According to DFT-HSE06, Ge substituting for Bi in Sc2SbBi (Pbcm) (1 in 8) has a substitution energy of 0.6 eV.

According to DFT-PBEsol, nickel replacing copper (Ni_{Cu}) in Ti2CuH2 (I4/mmm, No. 139) (1-in-5 replacement) has a substitution energy of -0.4 eV.

According to DFT-r2SCAN, antimony replacing germanium (Sb_{Ge}) in Li2PbGeCl6 (R3, No. 146) (1-in-4 replacement) has a substitution energy of 1.7 eV.

According to DFT-HSE06, hydrogen replacing oxygen (H_{O}) (next to 2 As and 1 Ru) in RuAsO4 (I41md, No. 109) (1-in-16 replacement) (remark: doubtful: it includes the strain energy of another functional's geometry) has a substitution energy of 2.8 eV.

At the DFT-HSE06 level, Pb substituting for In (next to 1 As and 3 Sb) in InAlAsSb (P3m1) (1 in 8) shows a substitution energy of 1.3 eV.

At the DFT (LDA) level, Pb substituting for In in Mg9InSn2 (P4/mmm) (1 in 4) (remark: doubtful: it includes the strain energy of another functional's geometry) shows a substitution energy of 0.1 eV.

At the DFT-HSE06 level, Zn substituting for Ga (site 2 of 2) in InGaP2 (P1) (1 in 8) (remark: doubtful: it includes the strain energy of another functional's geometry) shows a substitution energy of 1.3 eV.

At the DFT-HSE06 level, Al substituting for Ga (next to 4 Sb) in Ga7P2As2Sb3 (P1) (1 in 14) shows a substitution energy of 0.0 eV.